First-principles data

According to LDA, Li+Ta co-substituted GaN in the zinc blende structure (cation site fractions: Li 4.17%, Ta 4.17%) (fully relaxed Ga₄₄Li₂Ta₂N₄₈ supercell, one special quasi-random structure) (remark: not checked against measurements) has a ΔE vs. wurtzite (B4) of 42.0 meV per formula unit.
At the LDA level, zinc blende GaN with Fe on 4.17% of the cation sites (stress-free, one quasi-random Ga46Fe2N48 cell) (remark: not checked against measurements) shows a ΔE vs. wurtzite (B4) of 9.6 meV per formula unit.
According to r2SCAN, layered hexagonal (held flat) GaN with Ca on 16.7% of the cation sites and Nb on 8.33% of the cation sites (stress-free, one quasi-random Ga36Ca8Nb4N48 cell) (remark: not checked against measurements) has a ΔE vs. wurtzite (B4) of 330.6 meV per formula unit.
According to HSE06 on r2SCAN+rVV10 geometries, layered hexagonal (held flat) Zn0.67Mg0.33O with Ga on 4.17% of the cation sites and compensating vacancies on 2.08% of the cation sites (stress-free, one quasi-random Zn29Mg16Ga2O48 cell) (remark: not checked against measurements) has a ΔE vs. wurtzite (B4) of 50.8 meV per formula unit.
At the r2SCAN+rVV10 level, (Mg, W) co-doped layered hexagonal AlN with 6.25% Mg and 2.08% W on the cation sites, layers held flat (fully relaxed Al₄₄Mg₃WN₄₈ supercell, one special quasi-random structure) (remark: not checked against measurements) shows a ΔE vs. wurtzite (B4) of 170.1 meV per formula unit.
At the LDA level, layered hexagonal (held flat) Al₀.₇₅Sc₀.₂₅N with compensating vacancies on 2.08% of the cation sites and on 2.08% of the N sites (fully relaxed Al₃₅Sc₁₂N₄₇ supercell, one special quasi-random structure) (remark: not checked against measurements) shows a ΔE vs. wurtzite (B4) of 43.2 meV per formula unit.
At the r2SCAN level, rock salt AlN with Mg on 12.5% of the cation sites and Zr on 12.5% of the cation sites (stress-free, one quasi-random Al36Mg6Zr6N48 cell) (remark: the same calculation in r2SCAN+rVV10 missed its lab check) shows a ΔE vs. wurtzite (B4) of 200.0 meV per formula unit.
At the LDA level, layered hexagonal (held flat) Zn0.67Mg0.33O with Ce on 2.08% of the cation sites and compensating vacancies on 2.08% of the cation sites (stress-free, one quasi-random Zn30Mg16CeO48 cell) (remark: not checked against measurements) shows a ΔE vs. wurtzite (B4) of 53.1 meV per formula unit.
According to LDA, (Li, Hf) co-doped layered hexagonal GaN with 12.5% Li and 25% Hf on the cation sites, layers held flat (fully relaxed Ga₃₀Hf₁₂Li₆N₄₈ supercell, one special quasi-random structure) (remark: not checked against measurements) has a ΔE vs. wurtzite (B4) of 133.8 meV per formula unit.
According to LDA, Al-doped layered hexagonal ZnO with charge-compensating cation vacancies (Al on 8.33%, vacancies on 4.17% of cation sites), layers held flat (fully relaxed Zn₄₂Al₄O₄₈ supercell, one special quasi-random structure) (remark: not checked against measurements) has a ΔE vs. wurtzite (B4) of 90.5 meV per formula unit.
At the PBEsol level, B1-phase GaN with Be occupying 4.17% and Zr occupying 4.17% of cation sites (fully relaxed Ga₄₄Be₂Zr₂N₄₈ supercell, one special quasi-random structure) (remark: the same calculation in r2SCAN+rVV10 missed its lab check) shows a ΔE vs. wurtzite (B4) of 770.0 meV per formula unit.
At the r2SCAN level, halite-structured AlN with a cation-site Ca occupancy of 2.08% and an anion-site O occupancy of 2.08% (fully relaxed Al₄₇CaN₄₇O supercell, one special quasi-random structure) (remark: the same calculation in r2SCAN+rVV10 missed its lab check) shows a ΔE vs. wurtzite (B4) of 352.2 meV per formula unit.